DFT results

r2SCAN meta-GGA run on amorphous InGaZnO4 of low density (4.75 g/cm³), Zn atom (bonded to 4 O and 1 H; to 4 O without the defect; 2.05 Å from the defect) at interstitial H (charge -1; as H on metal; nearest metals Ga at 1.6 Å, Zn at 2.1 Å, Ga at 3.2 Å, Zn at 3.4 Å and In at 3.7 Å) (remark: not checked against measurements; a learned potential made the glass; usually not the lowest form at this charge; without the cell's charged background, about 0.2 eV higher per unit of positive charge; with the core hole its sign may differ) finished: Zn 1s BE shift (initial state only) vs. mean Zn BE of the defect-free film = -0.58 eV, change in the atom's initial-state Zn 1s binding energy on introducing the defect = -0.02 eV